First-principles data

The (010) surface plane of RuAl₂ (Fddd) (terminated by Al over Ru) was studied in DFT (r2SCAN), where its surface energy σ equals 2.59 J/m². Within DFT (r2SCAN), the (101) surface plane of HoPO₄ (I4₁/amd) (terminated by Ho over 2 O) is found to have a surface energy σ of 1.36 J/m².